First-principles data

Crystal	System	Theory	Remark	Result
amorphous SiO2 with 4.1 F per nm²	reaction F* + Hf(MeCp)2Me(OMe) → Me* + Hf(MeCp)2F(OMe) (Hf(MeCp)2Me(OMe) = methoxo(methyl)bis(methylcyclopentadienyl)hafnium), 1.45 nm² cell	ωB97M-V//r2SCAN+rVV10	r2SCAN+rVV10 missed its lab check on barriers; a lower path may exist; one patch of a glass that a learned potential made; the slab has a lower form	E_TS − E(separated reactants) 0.23 eV
clean TiN(100)	Mo(CO)6 adsorbed, supercell area 1.16 nm², p_gas = 10 Pa	transition-state theory on optB88-vdW//r2SCAN+rVV10	not checked against measurements	log10 θ_eq of the intact molecule at 250 °C, neglecting reactions -3.0